PBEsol+D3(BJ) run on Cd2 Mg1 Se3 Te1 Zn1 [Cm] (remark: doubtful: it includes the strain energy of another functional's geometry) finished: energy of mixing from MgZnCd2Te4 and MgZnCd2Se4 in the Cm structure = 30.47 meV/atom